Calculated properties

three-step thermal ALD of Ir on the Ir(111) surface with sequential Ir(CH2CHCH2)3, O2 and NH3 exposures, doses: 10 Pa for 2 s then 100 Pa for 10 s then 100 Pa for 10 s, with 5 s purges
functional: a mean-field microkinetic model on r2SCAN+rVV10//rev-vdW-DF2 (worse than guessing on published processes)
remark: this model missed its lab check; the precursor already loosens a ligand as it lands; the model has no sink for the precursor's carbon, so any that stays limits growth; self-limited growth
net Ir atom uptake per ALD cycle at 200 °C: 1.5 atoms/nm²
net Ir atom uptake per ALD cycle at 300 °C: 2.0 atoms/nm²